Task: estimate the r2SCAN result for tetragonal CsRbVF2Br4 (space group I-4m2).
Answer: hole mass (harmonic mean over directions) 4.248 m_e and largest spin moment on one atom 0.983 μB

Q: What does PBEsol+U give for tetragonal Rb2VF4 (space group I4/mmm) (spins parallel)?
A: The magnetic moment is 0.43 μB per atom.